Calculated properties

- the reaction Ir(hfac)(CO)2* → Ir(hfac)(CO)* + CO* on Ir(111) precovered with 5.6 NH per nm², 1.61 nm² cell, hfac: hexafluoroacetylacetonate: harmonic transition-state theory on optB88-vdW//rev-vdW-DF2 (remark: the same calculation in rev-vdW-DF2 missed its lab check on clean surfaces' barriers; the layer has a lower arrangement that the search missed; the barrier may be too high, as the path starts above the reactants' lowest state; counts from the reactant's rearranged layer; the top may be too high, as its layer is in a higher form than the reactant's; the search may have missed a lower arrangement of the layer; may be too fast, as any rise to the separated fragments isn't counted) log10 of the reaction probability per collision from the gas (300 °C, if the layer doesn't block it) 0.0
- MoI4* → MoI3* + I* on Mo(110) precovered with 3.6 C2H5/nm², supercell area of 1.12 nm²: harmonic transition-state theory on RPBE//rev-vdW-DF2 (remark: the barrier may be too high, as the path starts above the reactants' lowest state; the saddle has no imaginary mode on a rigid slab; the layer rearranges into a higher form than its reference, and a lower one may exist; may be too fast, as any rise to the separated fragments isn't counted) log10 of the reaction probability per collision from the gas (300 °C, if the layer doesn't block it) 0.0
- elementary step HCOOH* → HCO* + OH* on Ru(0001) at an Cl precoverage of 5.9 nm⁻², supercell area of 1.02 nm²: harmonic transition-state theory on optB88-vdW//rev-vdW-DF2 (remark: the same calculation in rev-vdW-DF2 missed its lab check on clean surfaces' barriers; the barrier may be too high, as the path starts above the reactants' lowest state; any barrier to entering the layer is left out) log10 of the reaction probability per collision from the gas (300 °C, if the layer doesn't block it) -4.3
- reaction Rh(acac)(cod)* → Rh(CH3C(O)CHC(CH2)O)(cod)* + H* on Rh(111) precovered with 23.5 B per nm², 1.57 nm² cell, acac: acetylacetonate, cod: 1,5-cyclooctadiene: harmonic transition-state theory on r²SCAN+rVV10//rev-vdW-DF2 (remark: the same calculation in rev-vdW-DF2 missed its lab check on clean surfaces' barriers; the layer has a lower arrangement that the search missed; the surface itself rearranges; the search may have missed a lower arrangement of the layer; the slab's lower magnetic state isn't used; may be too fast, as any rise to the separated fragments isn't counted) log10 of the reaction probability per collision from the gas (300 °C) 0.0